First-principles data

Within HSE06 ΔSCF on r2SCAN geometries, the vacancy-fluorine pair (VCd–FTe) in zinc-blende CdTe in F4̄3m (charge +1, atom: Cd with 1 F at 2.20 Å and 3 Te at 2.80 to 2.92 Å, 2.2 Å from the defect) (remark: such values missed their lab check, which had only other elements) is found to have a Cd 3d core-level binding energy shift from the defect-free crystal of 0.27 eV.